Relaxed structures from a DFT study of Cu on In's site at the P core of the perfect 60° dislocation in InP (F-43m)

They can include metastable forms and reference structures, such as a clean host or a free molecule. Learned potentials proposed many of the starting structures, and made any amorphous part.

The defect in the dipole's cell (CuIn287P288, charge +1, net moment 1 μB), relaxed in r2SCAN:
576
Lattice="19.6787 -20.5315 -0.9592 23.5939 20.5315 0.4259 0 0 16.707" pbc="T T T"
P 25.75 -0.47 -0.298
P 23.925 -3.846 -0.02
In 19.055 -2.971 -0.025
In 26.339 -2.988 -0.02
In 24.012 -16.695 0.14
P 21.708 -7.257 0.142
In 24.114 -6.409 0.118
P 16.709 -3.874 0.068
P 31.571 -3.565 0.112
P 21.544 -17.546 0.176
In 16.822 -16.7 0.241
P 24.15 -14.117 0.211
In 26.592 -13.28 0.228
In 19.352 -13.249 0.243
P 26.645 -10.685 0.21
In 21.78 -9.82 0.203
P 29.085 -7.184 0.169
In 16.904 -6.425 0.204
In 31.514 -6.22 0.215
P 16.963 -14.147 0.306
P 19.381 -10.688 0.251
In 14.635 -9.908 0.34
In 29.071 -9.796 0.251
P 14.568 -7.383 0.316
P 11.521 -0.86 0.294
In 12.094 -3.327 0.382
In 34.204 -2.894 0.408
P 12.237 -10.717 0.481
P 42.182 -0.476 0.549
In 9.793 -6.606 0.579
In 37.483 0.425 0.595
P 7.394 -7.348 0.716
P 9.738 -4.108 0.67
P 35.008 -0.42 0.68
P 38.014 2.944 0.743
In 5.348 -2.942 0.828
In 33.451 4.053 0.922
In 35.855 7.294 0.853
P 6.024 -0.446 1.019
In 1.379 0.447 1.039
In 8.502 0.405 1.028
P 33.44 6.56 0.974
P 31.094 3.167 1.056
In 31.008 10.669 1.07
P 9.214 2.899 1.205
In 28.658 7.339 1.159
P 28.613 9.862 1.183
P 11.774 6.269 1.314
P 26.308 6.414 1.302
P 14.208 9.836 1.286
P 21.488 9.813 1.343
In 16.647 10.679 1.34
In 23.886 10.69 1.293
P 23.951 13.244 1.321
P 16.728 13.26 1.333
In 26.342 14.148 1.254
P 26.537 16.696 1.334
In 11.769 3.631 1.361
In 26.443 3.871 1.365
P 19.12 6.397 1.412
In 14.188 7.225 1.361
In 21.525 7.254 1.382
In 19.177 14.093 1.358
P 19.412 16.654 1.417
In 21.875 17.542 1.402
P 16.864 2.966 1.518
P 24.101 2.955 1.494
In 19.271 3.838 1.518
P 29.313 -0.422 1.743
P 14.96 -0.504 1.792
P 22.144 -0.462 1.799
In 17.312 0.425 1.761
In 24.514 0.425 1.758
In 22.658 -2.99 2.047
In 31.424 0.849 2.032
P 20.271 -3.848 2.086
P 27.672 -3.802 2.103
In 15.517 -3.011 2.147
In 30.116 -2.895 2.141
P 25.369 -7.248 2.217
In 20.484 -6.404 2.225
In 27.79 -6.379 2.239
P 17.954 -17.583 2.32
In 20.374 -16.67 2.266
P 20.53 -14.109 2.325
In 22.948 -13.245 2.294
P 22.992 -10.676 2.291
In 18.191 -9.828 2.342
In 25.412 -9.824 2.286
P 18.102 -7.274 2.297
P 32.728 -7.158 2.325
In 15.817 -13.265 2.404
P 15.817 -10.727 2.429
P 30.275 -10.717 2.354
In 13.401 -6.642 2.442
P 13.306 -4.145 2.416
In 35.203 -6.388 2.459
P 35.395 -3.811 2.502
In 37.918 -2.997 2.55
In 11.036 -9.93 2.588
P 11.006 -7.418 2.634
In 41.042 0.419 2.637
P 38.584 -0.493 2.673
In 6.262 -6.466 2.82
In 8.701 -3.197 2.8
In 34.058 0.673 2.808
In 36.959 3.905 2.841
P 6.318 -3.929 2.92
P 37.019 6.432 2.92
P 11.549 -1.012 3.034
P 34.564 3.154 2.986
P 2.488 -0.437 3.147
In 4.963 0.457 3.144
In 32.257 7.354 3.08
P 32.211 9.866 3.141
P 9.409 -0.729 3.165
P 5.49 2.99 3.226
In 29.915 4.032 3.158
P 29.866 6.54 3.234
In 7.987 3.799 3.27
P 8.105 6.381 3.304
In 27.438 10.71 3.284
P 27.463 13.247 3.335
In 10.56 7.199 3.378
In 25.111 7.272 3.395
P 17.861 9.814 3.435
P 25.061 9.819 3.377
In 20.284 10.667 3.432
In 13.002 10.752 3.359
P 20.364 13.23 3.444
In 22.782 14.109 3.417
In 25.438 17.585 3.44
P 13.123 2.9 3.523
P 27.642 3.002 3.458
P 15.451 6.384 3.469
P 22.731 6.389 3.475
In 17.879 7.242 3.49
P 23.016 16.664 3.486
P 20.509 2.964 3.626
In 15.568 3.807 3.574
In 22.892 3.837 3.571
In 13.579 0.384 3.777
In 28.07 0.493 3.793
P 18.523 -0.452 3.902
P 25.75 -0.475 3.877
In 20.907 0.427 3.865
P 23.924 -3.852 4.158
In 19.056 -2.974 4.164
In 26.337 -2.992 4.157
In 23.974 -16.654 4.348
P 21.705 -7.262 4.319
P 29.087 -7.185 4.343
In 24.113 -6.416 4.296
P 16.708 -3.871 4.259
P 31.573 -3.566 4.288
P 21.524 -17.538 4.357
In 16.824 -16.697 4.418
P 24.139 -14.089 4.393
In 19.352 -13.25 4.421
In 26.578 -13.248 4.418
P 19.378 -10.689 4.428
P 26.64 -10.665 4.388
In 21.78 -9.827 4.381
In 29.074 -9.797 4.426
In 16.907 -6.422 4.389
In 31.515 -6.221 4.39
In 12.036 -3.173 4.393
P 16.959 -14.142 4.488
In 14.642 -9.921 4.542
P 14.579 -7.396 4.54
P 12.251 -10.751 4.644
In 34.207 -2.893 4.583
In 9.82 -6.637 4.743
P 42.155 -0.475 4.725
In 37.489 0.43 4.768
P 7.406 -7.346 4.886
P 9.773 -4.131 4.851
P 35.014 -0.419 4.855
P 38.013 2.952 4.92
In 5.35 -2.941 5.039
In 35.862 7.266 5.025
In 33.449 4.045 5.097
In 1.332 0.46 5.226
P 31.092 3.16 5.231
P 33.441 6.55 5.151
In 31.013 10.665 5.246
P 6.11 -0.455 5.251
In 8.633 0.407 5.303
In 28.659 7.337 5.336
P 9.222 2.913 5.394
P 28.616 9.862 5.358
In 26.338 14.143 5.438
In 26.445 3.869 5.541
P 11.77 6.286 5.501
P 26.309 6.413 5.478
In 14.194 7.224 5.543
P 14.207 9.834 5.465
P 21.48 9.805 5.52
In 16.646 10.676 5.518
In 23.879 10.685 5.471
P 23.946 13.241 5.5
P 16.725 13.257 5.51
In 19.174 14.091 5.536
P 26.539 16.696 5.524
In 11.774 3.668 5.567
P 19.107 6.383 5.588
In 21.515 7.245 5.559
P 19.406 16.652 5.595
In 21.866 17.539 5.582
P 16.839 2.955 5.697
P 24.103 2.952 5.669
In 19.259 3.82 5.696
P 29.313 -0.425 5.919
In 17.203 0.408 5.935
In 24.522 0.423 5.934
P 14.787 -0.516 5.962
P 22.155 -0.468 5.972
In 22.659 -2.996 6.226
In 31.427 0.841 6.202
P 20.272 -3.853 6.27
P 27.673 -3.805 6.278
In 15.487 -3.012 6.321
In 30.116 -2.898 6.316
P 25.37 -7.25 6.397
In 20.486 -6.409 6.405
In 27.791 -6.382 6.415
P 17.952 -17.582 6.499
In 20.37 -16.667 6.458
P 20.53 -14.107 6.506
In 22.948 -13.243 6.492
P 22.992 -10.675 6.474
P 30.274 -10.709 6.533
In 18.19 -9.83 6.523
In 25.413 -9.827 6.476
P 18.102 -7.276 6.48
P 32.728 -7.157 6.502
P 13.207 -4.016 6.503
In 15.814 -13.264 6.591
P 15.816 -10.726 6.632
In 13.36 -6.55 6.603
In 35.202 -6.387 6.636
In 11.054 -9.982 6.748
P 35.392 -3.81 6.678
In 37.913 -2.995 6.727
P 11.021 -7.476 6.784
In 41.033 0.421 6.822
P 38.577 -0.491 6.851
In 6.271 -6.48 6.996
In 8.735 -3.261 6.984
In 34.06 0.673 6.983
In 36.957 3.909 7.024
P 6.338 -3.94 7.109
P 37.015 6.437 7.111
P 34.563 3.154 7.166
P 2.457 -0.433 7.311
In 4.912 0.475 7.307
In 29.916 4.025 7.334
In 32.255 7.346 7.255
P 32.213 9.857 7.315
P 5.477 3.001 7.4
P 29.865 6.532 7.409
P 9.44 -0.813 7.463
In 7.966 3.828 7.463
P 8.099 6.401 7.478
In 27.436 10.707 7.457
In 13.002 10.754 7.537
P 27.467 13.245 7.513
P 27.641 2.999 7.635
P 22.73 6.386 7.648
In 10.556 7.21 7.57
In 25.109 7.269 7.569
P 17.857 9.806 7.612
P 25.059 9.818 7.551
In 20.281 10.662 7.61
P 20.361 13.226 7.621
In 22.779 14.106 7.598
In 25.43 17.584 7.626
P 13.102 2.856 7.712
In 22.893 3.834 7.744
P 15.442 6.368 7.652
In 17.873 7.232 7.669
P 23.01 16.662 7.665
P 20.51 2.961 7.799
In 15.554 3.79 7.761
P 18.51 -0.457 8.04
In 20.898 0.421 8.019
In 28.073 0.491 7.97
P 25.753 -0.476 8.054
In 13.601 0.351 8.072
P 23.927 -3.852 8.336
In 19.034 -2.979 8.335
In 26.34 -2.993 8.334
P 16.677 -3.87 8.431
P 21.534 -17.539 8.54
P 21.709 -7.262 8.497
P 29.086 -7.184 8.521
In 24.115 -6.414 8.474
P 31.572 -3.566 8.464
In 16.822 -16.701 8.598
In 23.997 -16.68 8.566
P 24.146 -14.107 8.579
In 19.352 -13.25 8.602
In 26.589 -13.276 8.628
P 19.38 -10.69 8.606
P 26.645 -10.683 8.573
In 21.781 -9.825 8.561
In 29.071 -9.795 8.608
In 16.891 -6.423 8.564
In 31.514 -6.22 8.567
P 11.299 -0.935 8.646
P 16.962 -14.148 8.666
In 14.616 -9.864 8.716
P 14.533 -7.324 8.714
In 12.077 -3.406 8.662
In 34.204 -2.893 8.76
P 12.236 -10.722 8.853
In 9.812 -6.815 8.903
P 42.156 -0.476 8.901
In 37.484 0.429 8.947
P 9.794 -4.338 8.954
P 35.01 -0.419 9.033
P 7.378 -7.394 9.065
P 38.011 2.949 9.099
In 5.352 -2.956 9.228
In 35.86 7.29 9.216
In 33.452 4.053 9.277
P 33.442 6.559 9.331
P 5.941 -0.431 9.444
In 1.339 0.461 9.419
P 31.094 3.167 9.412
In 30.994 10.626 9.422
In 8.341 0.494 9.451
In 28.652 7.32 9.512
P 28.598 9.841 9.533
P 9.181 2.925 9.562
P 14.206 9.834 9.641
In 23.886 10.688 9.649
In 26.343 14.146 9.617
In 26.441 3.863 9.718
P 11.763 6.279 9.679
P 26.301 6.405 9.654
In 14.187 7.224 9.725
In 21.525 7.252 9.735
P 21.487 9.811 9.697
In 16.646 10.676 9.695
P 23.951 13.243 9.677
P 16.724 13.258 9.686
In 19.173 14.091 9.713
P 26.538 16.697 9.705
P 24.098 2.949 9.846
In 11.769 3.653 9.764
P 19.119 6.393 9.764
P 19.402 16.652 9.77
In 21.862 17.54 9.762
P 16.863 2.966 9.871
In 19.275 3.833 9.869
P 22.144 -0.467 10.139
P 29.316 -0.422 10.097
In 17.283 0.426 10.107
In 24.514 0.42 10.105
P 14.907 -0.513 10.15
P 20.266 -3.853 10.436
In 22.654 -2.994 10.397
In 31.427 0.849 10.386
P 27.675 -3.802 10.456
In 15.482 -3.026 10.517
In 30.118 -2.895 10.494
In 20.372 -16.672 10.637
P 22.994 -10.674 10.649
In 25.415 -9.824 10.649
P 18.099 -7.275 10.649
P 25.372 -7.248 10.572
In 20.483 -6.408 10.577
In 27.793 -6.379 10.593
P 10.188 -0.906 10.627
P 17.953 -17.586 10.675
P 20.532 -14.11 10.683
In 22.949 -13.243 10.666
P 30.275 -10.709 10.709
In 18.189 -9.829 10.696
P 32.728 -7.154 10.678
In 15.813 -13.257 10.759
P 15.811 -10.716 10.785
In 13.347 -6.522 10.831
In 35.202 -6.385 10.812
P 13.194 -3.988 10.834
P 35.391 -3.809 10.855
In 37.912 -2.995 10.904
In 11.045 -9.933 10.97
P 10.997 -7.42 11.032
In 8.876 -3.235 11.014
P 38.577 -0.492 11.027
In 41.033 0.418 10.998
In 6.299 -6.418 11.164
In 34.061 0.674 11.163
In 36.958 3.91 11.201
P 6.439 -3.881 11.271
P 34.564 3.156 11.343
P 37.017 6.438 11.289
In 32.258 7.357 11.438
P 2.445 -0.437 11.503
In 29.916 4.033 11.513
P 32.214 9.87 11.5
In 4.934 0.418 11.641
P 5.509 2.962 11.603
P 29.867 6.541 11.588
In 27.451 10.725 11.635
In 8.037 3.735 11.737
P 8.116 6.345 11.677
In 25.117 7.279 11.747
P 25.073 9.828 11.729
In 13.002 10.757 11.714
P 27.498 13.264 11.683
P 27.643 3.003 11.813
P 15.466 6.403 11.826
P 22.737 6.394 11.827
In 10.555 7.208 11.755
In 17.891 7.253 11.844
P 17.868 9.823 11.788
In 20.29 10.671 11.786
P 20.365 13.233 11.797
In 22.783 14.11 11.774
P 23.006 16.663 11.841
In 25.424 17.588 11.811
P 13.16 2.927 11.88
In 15.586 3.83 11.93
In 22.898 3.841 11.923
P 20.515 2.968 11.978
In 28.071 0.495 12.145
P 18.534 -0.45 12.228
P 25.751 -0.473 12.227
In 13.62 0.402 12.158
In 20.916 0.429 12.201
P 23.925 -3.85 12.507
In 19.048 -2.975 12.508
In 26.338 -2.99 12.509
P 11.288 -0.613 12.486
In 24.115 -6.412 12.648
P 16.699 -3.875 12.61
P 31.573 -3.564 12.643
P 21.536 -17.544 12.716
In 24.001 -16.669 12.72
P 26.645 -10.674 12.745
In 21.781 -9.825 12.735
P 21.708 -7.261 12.67
P 29.087 -7.182 12.699
In 16.904 -6.425 12.741
In 31.515 -6.218 12.745
In 16.823 -16.702 12.771
P 16.962 -14.147 12.832
P 24.148 -14.098 12.752
In 19.353 -13.251 12.775
In 26.593 -13.264 12.784
P 19.381 -10.69 12.778
In 29.074 -9.793 12.783
In 14.63 -9.892 12.887
P 14.561 -7.362 12.882
In 12.011 -3.07 12.925
In 34.206 -2.892 12.938
P 12.245 -10.729 13.036
In 9.793 -6.551 13.111
P 42.145 -0.475 13.085
In 37.489 0.428 13.126
P 7.402 -7.321 13.244
P 9.734 -4.033 13.22
P 35.013 -0.419 13.211
P 38.012 2.948 13.275
In 5.336 -2.881 13.373
In 35.859 7.284 13.395
P 6.271 -0.546 13.531
In 33.451 4.051 13.454
P 33.442 6.557 13.509
In 1.325 0.452 13.6
P 31.093 3.167 13.588
In 31.017 10.691 13.599
P 9.361 2.779 13.742
In 28.663 7.349 13.69
P 28.623 9.875 13.712
P 26.314 6.421 13.832
P 14.22 9.86 13.818
In 23.887 10.687 13.825
In 26.349 14.135 13.786
Cu 9.967 0.618 13.864
In 11.772 3.715 13.913
In 26.447 3.877 13.895
P 11.808 6.331 13.853
P 19.12 6.397 13.942
In 14.214 7.257 13.9
In 21.525 7.254 13.913
P 21.488 9.812 13.873
In 16.656 10.692 13.872
P 23.954 13.239 13.851
P 16.73 13.27 13.863
In 19.177 14.097 13.889
P 19.402 16.656 13.948
P 26.557 16.672 13.861
In 21.861 17.541 13.939
P 16.862 2.974 14.05
P 24.106 2.959 14.023
In 19.273 3.836 14.05
P 14.899 -0.504 14.284
P 22.158 -0.461 14.319
P 29.311 -0.421 14.274
In 17.27 0.431 14.28
In 24.525 0.428 14.284
P 20.276 -3.849 14.611
P 27.672 -3.801 14.633
In 22.662 -2.989 14.573
In 31.424 0.847 14.56
P 25.37 -7.247 14.749
In 15.497 -3.004 14.684
In 30.116 -2.894 14.671
In 20.373 -16.671 14.806
In 22.949 -13.242 14.838
P 22.993 -10.673 14.826
In 25.414 -9.824 14.824
P 18.109 -7.278 14.825
In 20.489 -6.405 14.752
In 27.791 -6.379 14.769
P 17.952 -17.583 14.852
P 20.531 -14.109 14.859
In 15.818 -13.272 14.931
P 30.277 -10.706 14.888
In 18.195 -9.831 14.871
P 32.729 -7.151 14.857
P 13.223 -4.013 14.929
P 15.824 -10.736 14.956
In 13.354 -6.54 14.963
In 35.204 -6.384 14.991
P 35.393 -3.808 15.034
In 11.035 -9.899 15.122
In 37.914 -2.995 15.084
P 10.985 -7.381 15.171
P 38.579 -0.493 15.209
In 41.036 0.419 15.185
In 8.756 -2.971 15.342
In 34.058 0.672 15.338
In 6.295 -6.41 15.356
P 6.396 -3.878 15.436
In 36.957 3.906 15.378
In 5.026 0.39 15.524
P 34.563 3.153 15.52
P 37.019 6.432 15.465
In 32.258 7.367 15.61
P 9.739 -0.599 15.747
P 2.502 -0.446 15.651
P 5.535 2.947 15.731
In 8.062 3.741 15.74
In 29.917 4.037 15.689
P 32.213 9.88 15.671
P 8.121 6.35 15.821
P 29.869 6.546 15.764
In 27.452 10.73 15.814
In 10.559 7.21 15.915
In 25.118 7.281 15.924
P 25.074 9.83 15.906
In 13.004 10.76 15.892
P 27.495 13.267 15.866
In 22.785 14.11 15.946
P 13.146 2.87 16.035
P 27.644 3.007 15.989
P 15.461 6.388 16.003
P 22.739 6.397 16.004
In 17.884 7.247 16.022
P 17.866 9.819 15.965
In 20.288 10.67 15.963
P 20.367 13.233 15.973
P 23.019 16.663 16.011
In 25.443 17.587 15.952
In 15.562 3.807 16.111
In 22.899 3.844 16.1
P 20.518 2.971 16.156
In 28.071 0.498 16.325
P 18.543 -0.447 16.397
In 13.663 0.342 16.355
In 20.921 0.431 16.377
